DFT results

CrTe₂I in C2/m
functional: r2SCAN+D3(BJ)
volume: 31.2 Å³/atom

SrCaCuSb in I-4m2
functional: PBEsol
volume: 26.8 Å³/atom

Ba₃Fe₂ZnO₉ in P3̄m1
functional: SevenNet-0 (machine-learned potential)
volume: 13.3 Å³/atom

ordered Sn₀.₂₅Ge₀.₇₅Se₀.₇₅Te₀.₂₅ in Amm2
functional: HSE06
volume: 25.0 Å³/atom

AuBi in Fddd
functional: PET-MAD-S 1.6 (machine-learned potential)
volume: 24.8 Å³/atom

Rh₃S₈ in R3̄
functional: PET-MAD-S 1.6 (machine-learned potential)
volume: 16.6 Å³/atom

Cr₄SnS₈ in F4̄3m
functional: PBEsol
volume: 19.2 Å³/atom

NbP₄ in C2/c
functional: PBEsol
volume: 17.0 Å³/atom